Simulation summary

Sc3SiN2 (P63/mmc), 6 GPa / r2SCAN / power reflection coefficient at 589 nm: 49.00 % / index of refraction n for 589 nm light: 2.441 / Im(ñ) at 589 nm: 2.703 / index of refraction n for 193 nm light: 2.071 / Im(ñ) at 193 nm: 1.793
Ti4Mn3Fe (P4/mmm), +1% biaxial strain in the (100) plane / PBEsol / DOS within ~0.2 eV of EF: 0.925 states/eV per atom / E_strained − E_unstrained: 2.801 meV per atom / mean in-plane stress (negative in compression): 3.801 GPa
SrFe2Se4 (I4/m), biaxial ε∥ = +1.6%, (001) plane / r2SCAN / calculated VBM–CBM gap: 0.0 eV
ZrTa2SiC4 (P3m1) / r2SCAN / single-crystal elastic constant C33: 259.1 GPa / single-crystal elastic constant C44: 48.14 GPa / ν (Hill average): 0.345 / polycrystalline P-wave velocity: 5.826 km s⁻¹ / transverse wave speed cT in a polycrystalline solid: 2.837 km s⁻¹ / Debye temperature from elastic constants: 397.1 K
V6GaRh (Pm-3) / MACE-MPA-0 (machine-learned potential) / formation energy: -0.3 eV atom⁻¹
Cu3IrAl8 (Pm-3m) / PBEsol / cell volume per atom: 16 Å³/atom
La2FeTiSe6 (Fm-3m) / MACE-MPA-0 (machine-learned potential) / lowest optical-branch frequency at the BZ center (negative for an imaginary mode): -99.04 cm^-1
LaBiH2I4 (C2/m) / HSE03 / calculated VBM–CBM gap: 2.2 eV